First-principles data

calcium tetraboride (space group #127) by r2SCAN meta-GGA -> volume 10.4 Å^3/atom
Bi2(SO3)3 (space group #14) by HSE06 hybrid DFT -> volume 15.5 Å^3/atom